Calculated properties

Ga2Co6Mn3Ge (P-3m1) by DFT-PBEsol → formation enthalpy -0.27 eV atom⁻¹
Nb2VGeSi5 (I4mm) by DFT-PBE → formation enthalpy -0.38 eV atom⁻¹
MoWVS6, 2D form by vdW-DF-C09 → formation enthalpy -1.05 eV atom⁻¹
MoWNbC3 (P-6m2), ordering with P-6m2 symmetry, 14% of pairs unlike by DFT-PBE → formation enthalpy -0.20 eV atom⁻¹
BeSiAs2 (R3m) by DFT-PBEsol → formation enthalpy -0.14 eV atom⁻¹
Si3GeO8 (C2/m) by DFT-PBEsol → formation enthalpy -2.52 eV atom⁻¹
CdBi2 (I4122) by PET-MAD-S 1.6 (machine-learned potential) → formation enthalpy 0.05 eV atom⁻¹
H2InCrO4 (Pm) by DFT (r2SCAN) (remark: doubtful: it includes the strain energy of another functional's geometry) → formation enthalpy -1.74 eV atom⁻¹
Sr3HfTiO7 (I4mm) by DFT-PBEsol → formation enthalpy -3.27 eV atom⁻¹
HfMo3S8 (P-6m2) by r²SCAN+rVV10 (remark: doubtful: it includes the strain energy of another functional's geometry) → formation enthalpy -1.14 eV atom⁻¹
Mn5PbSeTe5 (P3m1) by DFT-PBE → formation enthalpy -0.13 eV atom⁻¹
Al3Ag (R-3m) by MACE-MPA-0 (machine-learned potential) → formation enthalpy -0.03 eV atom⁻¹
Al2Ga3ScN6 (P3m1) by PET-MAD-S 1.6+D3(BJ) (machine-learned potential) → formation enthalpy -1.21 eV atom⁻¹
Ni3B (Pnma) by DFT (r2SCAN) → formation enthalpy -0.25 eV atom⁻¹ [measured: formation enthalpy -88.9 kJ/mol (orthorhombic, 298 K)]
Ca4SbBiO (I4mm) by DFT-PBE → formation enthalpy -1.57 eV atom⁻¹
IrMn3C (P-4m2) by DFT (r2SCAN) (remark: doubtful: it includes the strain energy of another functional's geometry) → formation enthalpy -0.17 eV atom⁻¹
Ga7N4As3 (R3m) by PET-OMAD-S (machine-learned potential) → formation enthalpy -0.15 eV atom⁻¹
Ti2Hf3N5 (R-3m) by DFT-PBE → formation enthalpy -1.72 eV atom⁻¹
Cd3ZnSe2Te2 (P3m1) by PBE+D3 (remark: doubtful: it includes the strain energy of another functional's geometry) → formation enthalpy -0.48 eV atom⁻¹
CoZnO2 (R-3m), started as C2/m by DFT-PBE → formation enthalpy -0.92 eV atom⁻¹
W2Ta2CN3 (Cm) by DFT (LDA) (remark: doubtful: it includes the strain energy of another functional's geometry) → formation enthalpy -0.52 eV atom⁻¹
GeSi4C5 (R3m) by PET-OMAD-S (machine-learned potential) → formation enthalpy -0.13 eV atom⁻¹
Al2CoFe (Fm-3m) by DFT-PBE → formation enthalpy -0.46 eV atom⁻¹
SnTiBa2O6 (Pmm2) by DFT-PBE → formation enthalpy -2.62 eV atom⁻¹
Ga4TeSe2S (P3m1), ordering with P3m1 symmetry, 12% of pairs unlike by DFT (LDA) (remark: doubtful: it includes the strain energy of another functional's geometry) → formation enthalpy -0.53 eV atom⁻¹
SnMgO2 (P4mm) by MACE-MPA-0 (machine-learned potential) (remark: doubtful: it includes the strain energy of another functional's geometry) → formation enthalpy -1.93 eV atom⁻¹
ZrPbO3 (Pnma) by DFT-PBEsol → formation enthalpy -2.56 eV atom⁻¹
InGa3NSb3 (R3m) by PET-OMAD-S (machine-learned potential) → formation enthalpy 0.03 eV atom⁻¹
AlIn3Ga2N6 (Amm2) by MS2 (remark: doubtful: it includes the strain energy of another functional's geometry) → formation enthalpy -0.03 eV atom⁻¹
GeSiO4 (P321) by revTPSS (remark: doubtful: it includes the strain energy of another functional's geometry) → formation enthalpy -2.14 eV atom⁻¹
CsB2VO6 (Pmn2_1) by PBE+U → formation enthalpy -2.62 eV atom⁻¹
Ni3PdSi8 (P4/mmm) by WC (remark: doubtful: it includes the strain energy of another functional's geometry) → formation enthalpy -0.37 eV atom⁻¹